1. PdPt3In4 (space group R3): r²SCAN electric field gradient Vzz at Pd 0.93 ×10²¹ V/m², asymmetry parameter η of the Pd EFG tensor 0.00, magnitude of e²qQ/h at the Pd site 14.8 MHz, max. NQR freq. (Pd) 4.43 MHz
2. Pt5CuZn6 (space group P2/m): r²SCAN electric field gradient Vzz at Cu 4.08 ×10²¹ V/m², asymmetry parameter η of the Cu EFG tensor 0.46, magnitude of e²qQ/h at the Cu site 21.7 MHz, max. NQR freq. (Cu) 11.2 MHz
3. Tl5AcS4 (space group C2/m): r²SCAN+rVV10 electric field gradient Vzz at Ac 9.22 ×10²¹ V/m², asymmetry parameter η of the Ac EFG tensor 0.38
4. C13H14Cl2F6N3P (space group P-1, #2): r²SCAN+rVV10 electric field gradient Vzz at P -0.52 ×10²¹ V/m², asymmetry parameter η of the P EFG tensor 0.10
5. CrBa5N5 (space group C2/m, #12): r²SCAN+rVV10 electric field gradient Vzz at Cr 0.48 ×10²¹ V/m², asymmetry parameter η of the Cr EFG tensor 0.57, magnitude of e²qQ/h at the Cr site 1.73 MHz, max. NQR freq. (Cr) 0.910 MHz
6. RbTlFeCl4 (space group P-1): r²SCAN+U+rVV10 electric field gradient Vzz at Fe 18.6 ×10²¹ V/m², asymmetry parameter η of the Fe EFG tensor 0.12
7. O3-RhNaO2 (space group R-3m, #166): r²SCAN electric field gradient Vzz at Na -0.48 ×10²¹ V/m², asymmetry parameter η of the Na EFG tensor 0.00, magnitude of e²qQ/h at the Na site 1.21 MHz, max. NQR freq. (Na) 0.606 MHz, electric field gradient Vzz at Rh -0.47 ×10²¹ V/m², asymmetry parameter η of the Rh EFG tensor 0.00
8. Hf3Zn2Al3 (space group Cmcm): r²SCAN electric field gradient Vzz at Zn 3.38 ×10²¹ V/m², asymmetry parameter η of the Zn EFG tensor 0.37, magnitude of e²qQ/h at the Zn site 9.96 MHz, max. NQR freq. (Zn) 2.92 MHz
9. Mo8Nb2Hf (space group C2/m, #12): r²SCAN electric field gradient Vzz at Nb -1.43 ×10²¹ V/m², asymmetry parameter η of the Nb EFG tensor 0.59, magnitude of e²qQ/h at the Nb site 11.0 MHz, max. NQR freq. (Nb) 1.79 MHz
10. Sc2Ba2Sb2S (space group I4/mmm, #139): r²SCAN+rVV10 electric field gradient Vzz at Ba -4.77 ×10²¹ V/m², asymmetry parameter η of the Ba EFG tensor 0.00, magnitude of e²qQ/h at the Ba site 27.2 MHz, max. NQR freq. (Ba) 13.6 MHz, electric field gradient Vzz at Sc -5.51 ×10²¹ V/m², asymmetry parameter η of the Sc EFG tensor 0.47
11. RhBiO3 (space group C2/m, #12): r²SCAN electric field gradient Vzz at Bi -70.4 ×10²¹ V/m², asymmetry parameter η of the Bi EFG tensor 0.31, magnitude of e²qQ/h at the Bi site 718 MHz, max. NQR freq. (Bi) 119 MHz, electric field gradient Vzz at Rh -5.47 ×10²¹ V/m², asymmetry parameter η of the Rh EFG tensor 0.21
12. BiLiRbF6 (space group P-31c, #163): r²SCAN electric field gradient Vzz at Rb -3.34 ×10²¹ V/m², asymmetry parameter η of the Rb EFG tensor 0.00, magnitude of e²qQ/h at the Rb site 10.8 MHz, max. NQR freq. (Rb) 5.39 MHz, electric field gradient Vzz at Li -0.044 ×10²¹ V/m², asymmetry parameter η of the Li EFG tensor 0.00